Formula; Case; Theory; Remark; Magnitude of the imaginary frequency with all other glass atoms fixed [cm^-1]; Si–O distance (attacked atom to leaving atom) [Å]; Si–F distance (attacked atom to the molecule's F) [Å]; d(F_molecule–H_transferred) [Å]; Distance of the transferred hydrogen atom from the leaving oxygen atom [Å]
amorphous SiOₓ with x = 1.75 (modelled as Si40O70); reaction Si-O + HF → Si-F + H-O of one molecule with one Si-O bond, at one 1.63 Å bond picked for a low transition state, with the attacked Si bonded to 4 O, and the leaving O to 2 Si at an angle of 119° to the bond, at the transition state; r2SCAN+rVV10; "the glass is a bond-switching model; the attacked bond doesn't fully break"; 603; 1.74; 2.02; 1.26; 1.13